tantalum disulfide in No. 166; LDA; E_form: -1.28 eV atom⁻¹ [measured: TaS2 (phase not stated): formation enthalpy = -354 kJ/mol (298.15 K)]
mercury(II) cyanamide in No. 14, -1.5% biaxial strain in the (001) plane; LAK; calculated energy band gap: 2.19 eV
gallium trichloride in No. 2; HSE06+D3; calculated energy band gap: 5.80 eV
BaSrBi4O12 in C2/m, -0.8% biaxial strain in the (001) plane; r²SCAN (remark: doubtful); hole effective mass (harmonic mean over directions): 4.252 m_0
NpPd2Si2 in No. 139; PET-OMat-S (machine-learned potential); average volume per atom: 17.1 Å3/atom
CdSe in P63/mmc, started as C2/m; r2SCAN+D3(BJ); C33: 75.64 GPa; C44: 17.99 GPa; energy relative to the NiAs-type phase: -12.05 meV per atom; isotropic Poisson ratio (VRH): 0.382 [measured: CdSe (P63mc): Poisson's ratio = 0.37]
MgSe2Te3Zn4 in No. 160, +2% uniaxial strain along [11-20], other dimensions held; PBEsol; me*: 0.09 m_0
tin disulfide in No. 166, at 3 GPa; r2SCAN+D3(BJ); average volume per atom: 21.3 Å3/atom
AuClI2Rb4 in No. 10; HSE06; average volume per atom: 46.2 Å3/atom
MnO6SrTe in No. 149; HSE06; C33: 128.2 GPa; C44: 42.98 GPa; largest local magnetic moment (spin contribution): 2.750 μ_B; isotropic Poisson ratio (VRH): 0.285; longitudinal wave speed cL in a polycrystal: 6.026 km s⁻¹; transverse sound velocity vt of the polycrystalline aggregate: 3.304 km s⁻¹
IrLaSe2Sm5 in No. 38, on the lattice of LaLu5IrSe2; PBEsol; density of electronic states g(E) within roughly 0.2 eV on either side of the Fermi level: 4.619 states/eV per atom; spin polarization around the Fermi energy: 85.71 %; largest local magnetic moment (spin contribution): 5.854 μ_B
CH7P7O4 in Pc; r2SCAN+D3(BJ)-ATM; hole effective mass (harmonic mean over directions): 1.490 m_0